Computed values

Mo$_{2}$Se$_{6}$Ta (space group No. 8), two-dimensional crystal, 1 layer; HSE06+D3(BJ) (remark: doubtful: it includes the strain energy of another functional's geometry); E$_{f}$: -0.62 eV per atom
HfPbS$_{4}$Sr (space group No. 65); r²SCAN; E$_{f}$: -1.57 eV per atom
Cd$_{3}$Ge$_{4}$N$_{8}$Zn (space group No. 1); SevenNet-0 (machine-learned potential); E$_{f}$: -0.05 eV per atom
Ga$_{5}$NSr$_{6}$ (space group No. 167); vdW-DF2 (remark: doubtful: it includes the strain energy of another functional's geometry); E$_{f}$: -0.62 eV per atom
Ag$_{8}$Ga$_{2}$In (space group No. 8); r²SCAN; E$_{f}$: 0.00 eV per atom
HfPt$_{2}$Se$_{8}$Ti (space group No. 5), two-dimensional crystal, 1 layer; GGA-PBEsol (remark: doubtful: it includes the strain energy of another functional's geometry); E$_{f}$: -0.73 eV per atom
BClH$_{4}$Na$_{2}$O$_{4}$ (space group No. 129); GGA-PBEsol; E$_{f}$: -1.66 eV per atom
AlGaTe5 (space group I-4); GGA-PBEsol; E$_{f}$: -0.25 eV per atom
AsGa$_{3}$NSb (space group No. 8); r²SCAN; E$_{f}$: -0.19 eV per atom
Mg3IrAu2 (space group P4/mmm); GGA-PBEsol; E$_{f}$: -0.48 eV per atom
Nb$_{2}$O$_{6}$S$_{2}$TaW (space group No. 8); r²SCAN+D3(BJ); E$_{f}$: -2.06 eV per atom
La2BiTe (space group I41/amd); HSE06 (remark: doubtful: it includes the strain energy of another functional's geometry); E$_{f}$: -1.59 eV per atom
La2YO3 (space group P-3m1); GGA-PBEsol; E$_{f}$: -2.99 eV per atom
LaSe$_{5}$Y$_{4}$ (space group No. 166); GGA-PBEsol; E$_{f}$: -1.90 eV per atom
Na6H2ClF3 (space group Cm); SevenNet-l3i5 (machine-learned potential); E$_{f}$: -1.69 eV per atom
CHfSbZr (space group No. 164); HSE06 (remark: doubtful: it includes the strain energy of another functional's geometry); E$_{f}$: -0.90 eV per atom
AuCdZr$_{2}$ (space group No. 11); r²SCAN; E$_{f}$: -0.34 eV per atom
GaAl5P4As2 (space group P3m1); r²SCAN+D3(BJ)-ATM; E$_{f}$: -0.65 eV per atom
HgMgSe$_{2}$Te$_{2}$Zn$_{2}$ (space group No. 5); PET-OMat-S+D3(BJ) (machine-learned potential); E$_{f}$: -0.52 eV per atom
Pd$_{8}$Ti (space group No. 139); GGA-PBEsol; E$_{f}$: -0.36 eV per atom
H$_{2}$ILa (space group No. 166); LDA (remark: doubtful: it includes the strain energy of another functional's geometry); E$_{f}$: -1.18 eV per atom
Hg$_{3}$Se$_{2}$Te$_{3}$Zn$_{2}$ (space group No. 8); PET-OMAD-S (machine-learned potential); E$_{f}$: -0.28 eV per atom
HgPbSn$_{2}$Te$_{4}$ (space group No. 10); optPBE-vdW (remark: doubtful: it includes the strain energy of another functional's geometry); E$_{f}$: -0.24 eV per atom
Ca4Mn5CuNi2As8 (space group Fmm2); r²SCAN; E$_{f}$: -0.63 eV per atom
Ag$_{3}$Al$_{4}$ (space group No. 166); MACE-MPA-0 (machine-learned potential); E$_{f}$: -0.05 eV per atom
TiMo3N4 (space group P3m1); MS-B86bl (remark: doubtful: it includes the strain energy of another functional's geometry); E$_{f}$: -0.55 eV per atom
AgBrCl (space group No. 8); optB86b-vdW (remark: doubtful: it includes the strain energy of another functional's geometry); E$_{f}$: -0.50 eV per atom
O$_{3}$SbSr (space group No. 12); SevenNet-l3i5 (machine-learned potential); E$_{f}$: -2.03 eV per atom
Co$_{5}$Mn$_{4}$Ni (space group No. 123); r²SCAN; E$_{f}$: -0.10 eV per atom
Pt$_{3}$Yb (space group No. 221); SOGGA (remark: doubtful: it includes the strain energy of another functional's geometry); E$_{f}$: -0.77 eV per atom
CuScZr$_{4}$ (space group No. 123); r²SCAN+SOC (remark: doubtful: it includes the strain energy of another functional's geometry); E$_{f}$: -0.04 eV per atom
Co$_{2}$Sc$_{3}$Si$_{4}$ (space group No. 12); r²SCAN; E$_{f}$: -0.78 eV per atom